Q: What does r²SCAN ΔSCF on r²SCAN+rVV10 geometries give for an I atom (in a molecule with no bond to the surface; accepting an H bond from N) of intact adsorbed SiH2I2 on a-Si<sub>3</sub>N<sub>4</sub> with 4.3 NH<sub>2</sub>/nm² and 4.3 NH/nm² (surface concentration Γ = 0.86 nm⁻²) (remark: not checked against measurements; one small patch, and a learned potential made the glass; the surface is metastable, as it has a lower form; partly dissociated, with a bond stretched by over 18%)?
A: The core-level I 3d5/2 binding-energy shift (relative to I bonded to Si in gaseous SiH2I2) is -4.49 eV, the initial-state part of the I 3d5/2 shift (relative to I bonded to Si in gaseous SiH2I2) is -3.16 eV and the final-state (screening) part of the I 3d5/2 shift (relative to I bonded to Si in gaseous SiH2I2) is -1.33 eV.

Q: What does PBEsol ΔSCF on r²SCAN+rVV10 geometries give for an I atom (bonded to Hf; I-Hf 2.82 Å; one of 2 alike) of intact adsorbed HfI4 on a-SiO<sub>2</sub> functionalized with OH at 4.1 groups/nm² (surface concentration Γ = 0.69 nm⁻²) (remark: not checked against measurements; one small patch, and a learned potential made the glass; the surface is metastable, as it has a lower form)?
A: The core-level I 3d5/2 binding-energy shift (relative to I bonded to Hf in gaseous HfI4) is -2.11 eV.

Task: estimate the r²SCAN ΔSCF on r²SCAN+rVV10 geometries result for an I atom (bonded to C, and to 2 Cu of the surface) of intact adsorbed CH3I on clean Cu(111) (surface concentration Γ = 1.14 nm⁻²) (remark: not checked against measurements).
Answer: core-level I 3d5/2 binding-energy shift (relative to I bonded to C in gaseous CH3I, after adding the adsorbate-free surface's work function) -1.27 eV, initial-state part of the I 3d5/2 shift (relative to I bonded to C in gaseous CH3I, after adding the adsorbate-free surface's work function) 2.11 eV and final-state (screening) part of the I 3d5/2 shift (relative to I bonded to C in gaseous CH3I, after adding the adsorbate-free surface's work function) -3.38 eV

Task: estimate the PBEsol ΔSCF on r²SCAN+rVV10 geometries result for an I atom (bonded to Si, and to Si of the surface) of intact adsorbed SiH2I2 on clean (100) surface of silicon with p(2×2) ordering of buckled dimers (surface concentration Γ = 0.85 nm⁻²) (remark: not checked against measurements; at best metastable, as a reacted form is lower).
Answer: core-level I 3d5/2 binding-energy shift (relative to I bonded to Si in gaseous SiH2I2) -0.76 eV

Q: What does HSE06 ΔSCF on r²SCAN+rVV10 geometries give for an I atom (bonded to Hf, and to Hf of the surface) of intact adsorbed HfI4 on a-HfO<sub>2</sub> functionalized with OH at 6.7 groups/nm² (surface concentration Γ = 0.84 nm⁻²) (remark: not checked against measurements; one small patch, and a learned potential made the glass)?
A: The core-level I 3d5/2 binding-energy shift (relative to I bonded to Hf in gaseous HfI4) is -2.73 eV.

Q: What does RPBE ΔSCF on r²SCAN+rVV10 geometries give for an I atom (bonded to 3 Ru of the surface) of reacted SiH2I2 (split into HISi (on O and Ru), H (on Ru) and I (on Ru)) on 0.25 ML O(hcp)/Ru(0001)-(2×2) (surface concentration Γ = 0.99 nm⁻²) (remark: not checked against measurements; other products may be lower)?
A: The core-level I 3d5/2 binding-energy shift (relative to I bonded to Si in gaseous SiH2I2, after adding the adsorbate-free surface's work function) is -1.81 eV.

Q: What does HSE06 ΔSCF on r²SCAN+rVV10 geometries give for an I atom (bonded to Hf, and to Al of the surface) of intact adsorbed HfI4 on a-Al<sub>2</sub>O<sub>3</sub> functionalized with OH at 7.2 groups/nm² (surface concentration Γ = 0.90 nm⁻²) (remark: not checked against measurements; one small patch, and a learned potential made the glass; the surface is metastable, as it has a lower form; a bond of the surface opens)?
A: The core-level I 3d5/2 binding-energy shift (relative to I bonded to Hf in gaseous HfI4) is -2.35 eV.

Task: estimate the r²SCAN ΔSCF on r²SCAN+rVV10 geometries result for an I atom (bonded to 3 Co of the surface; one of 2 alike) of reacted SiH2I2 (split into SiH (on Co), H (on Co) and 2 × I (on Co)) on clean Co(0001) (surface concentration Γ = 1.19 nm⁻²) (remark: not checked against measurements; other products may be lower).
Answer: core-level I 3d5/2 binding-energy shift (relative to I bonded to Si in gaseous SiH2I2, after adding the adsorbate-free surface's work function) -2.09 eV, initial-state part of the I 3d5/2 shift (relative to I bonded to Si in gaseous SiH2I2, after adding the adsorbate-free surface's work function) 0.87 eV and final-state (screening) part of the I 3d5/2 shift (relative to I bonded to Si in gaseous SiH2I2, after adding the adsorbate-free surface's work function) -2.96 eV

Task: estimate the r²SCAN ΔSCF on r²SCAN+rVV10 geometries result for an I atom (bonded to C, and to Ti of the surface) of intact adsorbed EtI on TiN(100) (clean surface) (surface concentration Γ = 0.86 nm⁻²) (remark: not checked against measurements).
Answer: core-level I 3d5/2 binding-energy shift (relative to I bonded to C in gaseous EtI, after adding the adsorbate-free surface's work function) -2.84 eV, initial-state part of the I 3d5/2 shift (relative to I bonded to C in gaseous EtI, after adding the adsorbate-free surface's work function) 0.58 eV and final-state (screening) part of the I 3d5/2 shift (relative to I bonded to C in gaseous EtI, after adding the adsorbate-free surface's work function) -3.42 eV

Q: What does r²SCAN ΔSCF on r²SCAN+rVV10 geometries give for an I atom (bonded to Si, and to Ga of the surface) of intact adsorbed SiH2I2 on bare amorphous InGaZnO4 (coverage 0.86 per nm²) (remark: not checked against measurements; one small patch, and a learned potential made the glass; at best metastable, as a reacted form is lower)?
A: The core-level I 3d5/2 binding-energy shift (relative to I bonded to Si in gaseous SiH2I2) is -1.12 eV, the initial-state part of the I 3d5/2 shift (relative to I bonded to Si in gaseous SiH2I2) is 0.42 eV and the final-state (screening) part of the I 3d5/2 shift (relative to I bonded to Si in gaseous SiH2I2) is -1.54 eV.

Q: What does PBEsol ΔSCF on r²SCAN+rVV10 geometries give for an I atom (in I3Ti; bonded to Ti, and to Ni of the surface) of reacted TiI4 (split into I3Ti (on Ni) and I (on Al and Ni)) on NiAl(110) (clean surface) (surface concentration Γ = 1.08 nm⁻²) (remark: not checked against measurements; other products may be lower)?
A: The core-level I 3d5/2 binding-energy shift (relative to I bonded to Ti in gaseous titanium tetraiodide, after adding the adsorbate-free surface's work function) is -1.54 eV.

Task: estimate the PBEsol ΔSCF on r²SCAN+rVV10 geometries result for an I atom (bonded to 2 Ru and Al of the surface) of reacted SiH2I2 (split into SiH (on Ru), H (on Ru), I (on Ru) and I (on Al and Ru)) on RuAl(110) (clean surface) (surface concentration Γ = 1.00 nm⁻²) (remark: not checked against measurements; other products may be lower).
Answer: core-level I 3d5/2 binding-energy shift (relative to I bonded to Si in gaseous SiH2I2, after adding the adsorbate-free surface's work function) -2.23 eV